Computed values

crystal	symmetry	system	functional	remark	E_vac − E_VBM [eV]
(100)-oriented NaBGeO4 surface	#82	12.1 Å film	HSEsol+SOC	-	7.6
Sn3S5Se	P31m	sheet, 1 layer	HSE06+D3	doubtful	7.2
(100)-oriented YBO2Se surface	#36	11.2 Å film	r2SCAN meta-GGA	-	5.3
ZrCu2S3	-	two-dimensional structure	r2SCAN+D3(BJ)	-	5.4
(110)-oriented Ru2BaO8 surface	#12	9.4 Å film	r2SCAN meta-GGA	-	6.0
(010)-oriented TiHfSi2O8 surface	#71	9.4 Å film	r2SCAN meta-GGA	-	7.8
(001)-oriented GaHg2CsSe4 surface	#23	13.7 Å film	DFT-LDA	-	5.6
(101)-oriented BiAgF4 surface	#123	13.0 Å film	vdW-DF3-opt2	-	6.7